{"compound": "tetragonal Cd4Se5Sn", "space_group": "I4/mmm", "method": "MACE-MPA-0 (machine-learned potential)", "formation energy [eV per atom]": -0.48}
{"compound": "monoclinic Cr5Ti", "space_group": "C2/m", "method": "DFT-LDA", "remark": "doubtful: it includes the strain energy of another functional's geometry", "formation energy [eV per atom]": 0.01}
{"compound": "rhombohedral ordered CdSe0.8Te0.2", "space_group": "R3m", "method": "vdW-DF-cx", "formation energy [eV per atom]": -0.49}
{"compound": "orthorhombic AuCsMnTe2", "space_group": "Cmme", "method": "HSE06 hybrid DFT", "remark": "not the ground state", "formation energy [eV per atom]": -0.78}
{"compound": "rhombohedral C2Sc3", "space_group": "R-3c", "method": "HSE06 hybrid DFT", "remark": "doubtful: it includes the strain energy of another functional's geometry", "formation energy [eV per atom]": -0.55}
{"compound": "rhombohedral AlInS3", "space_group": "R3c", "method": "PBEsol+D3(BJ)", "remark": "doubtful: it includes the strain energy of another functional's geometry", "formation energy [eV per atom]": -0.95}
{"compound": "Hf4AlP", "space_group": "I422", "method": "r2SCAN meta-GGA", "formation energy [eV per atom]": -0.76}
{"compound": "orthorhombic C4TiV2W", "space_group": "Pmm2", "method": "HSE06 hybrid DFT", "remark": "doubtful: it includes the strain energy of another functional's geometry", "formation energy [eV per atom]": -0.15}
{"compound": "cubic CMg2OSc6", "space_group": "Fm-3m", "method": "WC", "formation energy [eV per atom]": -0.85}
{"compound": "tetragonal Ca2CrMgO6", "space_group": "I4/m", "method": "DFT-LDA", "remark": "doubtful: it includes the strain energy of another functional's geometry", "formation energy [eV per atom]": -2.89}
{"compound": "cubic ordered Hf0.5Zr0.5Mo2", "space_group": "F-43m", "method": "HSE06 hybrid DFT", "formation energy [eV per atom]": -0.14}
{"compound": "cubic Cu4LaPt", "space_group": "F-43m", "method": "DFT (PBEsol)", "formation energy [eV per atom]": -0.30}